At the PBEsol on rescaled r2SCAN geometries level, a free-standing 1.05 nm thick (110) film of RuAl (space group Pm-3m) (5 atomic layers, with 7.9 F atoms/nm² adsorbed in an ordered layer on the top face) (remark: not checked against measurements) shows a fluorine adsorption energy ΔE_ads per adatom (referenced to ½ F₂, negative if favorable, without zero-point correction) of -3.57 eV. According to optB88-vdW//rev-vdW-DF2, cementite-type Pd₃P (remark: not checked against measurements; counts from a falsely ferromagnetic state of an element) has an enthalpy of formation (from solid Pd and black phosphorus) of -0.43 eV per atom. According to r2SCAN+rVV10, the reaction Y* + 3 F* + Al(CH3)3(g) → Y vacancy + YF2(CH3)(g) + AlF(CH3)2(g) at a top Y atom (originally bonded to 3 O and 3 F) on fluorinated bixbyite Y₂O₃(111) with 3.1 F/nm² (1.94 nm² surface cell) (remark: this method missed its lab check on which materials etch) has an overall ΔE per removed atom of 9.30 eV. According to RPBE//r2SCAN+rVV10, the etch step *ReF4 + *F → ReF5(g) (the Re is an adatom, and takes F from the terrace) on Re(0001) with 1.0 F per nm² on its terrace (1.05 nm² cell) (remark: not checked against measurements; the open-shell product is less sure) has a ΔE_rxn (to separated products) of 2.26 eV, an energy of the desorbed gaseous product relative to its adsorbed state of 1.58 eV and a product desorption energy from the most stable adsorption geometry found of 1.92 eV. According to transition-state theory on ωB97M-V//r2SCAN+rVV10, the etch step (*Si)SiF3 + HF(g) + HF(g) → *SiH + HF(g) + SiF4(g) (HF breaking the last Si-Si back bond, with a second HF as the proton's relay; once the site has reacted with 2 HF) on Si(111) covered by 1 ML H (one per top Si atom) (1.15 nm² surface cell) (remark: r2SCAN+rVV10 missed its lab check on barriers) has a log10(k/s⁻¹) from the adsorbed state at 25 °C of -17.6, a log10(k/s⁻¹) from the adsorbed state at 250 °C of -5.0 and a log10(k/s⁻¹) from the adsorbed state at 600 °C of 1.8. According to r2SCAN+rVV10, the 180° DW on (112̄0) in wurtzite-type Al₀.₉₁₇Ga₀.₀₈₃N (armchair IDB, one randomly generated alloy supercell, N = 240 sites) has a mean Al bond length inside a domain of 1.890 Å, a mean Ga bond length inside a domain of 1.941 Å, a ⟨d(Al)⟩ at the DW of 1.883 Å and a ⟨d(Ga)⟩ at the DW of 1.935 Å. According to DFT (LDA), polar orthorhombic (Pca21) Hf0.5Zr0.5O2 ((111) film at -2% biaxial strain, one quasi-random Hf16Zr16O64 cell, uniform polarization reversal with oxygen crossing the cation planes, through Pbcm) (remark: not checked against measurements; the band's highest image may be no saddle) has a switching barrier E_b of 126.3 meV per formula unit. At the DFT-r2SCAN level, Cd on B's site at the intrinsic stacking fault on (111) in BN (space group F-43m) (charge -1) (remark: not checked against measurements) shows a dopant segregation energy at the site closest to the fault plane, taken from the side of the polar fault with the lower dopant energy, negative values meaning segregation is favored of -0.560 eV. At the DFT-HSE06 level, P21/c Hf₀.₅Zr₀.₅O₂ with 12.5% of the cations replaced by B, charge-balanced by O vacancies at 3.12% site concentration (unstressed, disorder represented by a single Hf₁₄Zr₁₄B₄O₆₂ quasirandom cell) (remark: not checked against measurements) shows an ε_∞ (mean) of 4.10. At the ωB97X-D3(BJ) level, gaseous ScCl3(NHMe2) (name: trichloro(dimethylamine)scandium) shows a Hirshfeld atomic charge of Sc of 0.48 e, a net charge on each Cl atom from Hirshfeld population analysis of -0.27 e and a Hirshfeld charge on the dimethylamine ligand of 0.34 e. At the one-shot HSE06 on r2SCAN+rVV10 orbitals and geometries level, a vacuum-separated HfO₂ (100) slab containing 12 cation layers and constructed from the monoclinic structure (space group P21/c) (bare surfaces) (remark: this method missed its lab check; the k-mesh can miss a band edge) shows an ionisation energy from the bulk band edge (mean of both faces) of 8.65 eV. At the rev-vdW-DF2 on r2SCAN+rVV10 geometries level, lone zirconium adatom on suspended monolayer 1H-MoS₂ with one oxygen dopant replacing an S atom of the upper face (remark: the same calculation in r2SCAN+rVV10 missed its lab check) shows a ΔE_TS for atom permeation, referenced to the gas-phase atom of -1.41 eV and a ΔE_TS for passing through the sheet (ref. adatom on pristine sheet) of 2.00 eV. At the r2SCAN+rVV10 level, single Al atom on free-standing ML 1H-MoS₂ with one empty S column (adsorbed state, 79-atom supercell of the sheet) shows an E_HOMO vs. vacuum level on the side with the atom of -5.65 eV and a lowest unoccupied level relative to vacuum on the atom side of -4.85 eV. At the B3LYP-D4/C-PCM level, the aqueous cleavage of the Si-Si bond of SiH2-SiH2 in the ring SiH2(SiH2)3 (a cluster model of amorphous silicon) by OH⁻ (3 further explicit waters, etchant at 1 mol/L, direct path with no adduct) (remark: this method missed its lab check) shows a G(top) − G(bottom) at 25 °C for the two points that set the ωB97M-V barrier of 59.1 kJ/mol. According to LAK on r2SCAN geometries, an O atom (bonded to 1 In and 2 Ga; 2.88 Å from the defect) at an O vacancy holding two H (charge +2; as one H on metal and a hydroxyl; the missing O was bonded to 2 In and 2 Ga; nearest metals Ga at 2.0 Å, In at 2.2 Å, Ga at 2.2 Å, In at 2.7 Å and Ga at 3.4 Å) in amorphous oxide of In and Ga in the atomic ratio 3:1 (remark: such values missed their lab check; a learned potential made the glass) has a nuclear quadrupole coupling constant C_Q of ¹⁷O of 4.54 MHz. According to RPBE//rev-vdW-DF2, RhCl_ads on rhodium (111) (remark: the same calculation in rev-vdW-DF2 missed its lab check) has a formation energy relative to Rh(s), HCl(g) and H₂(g) of 0.54 eV.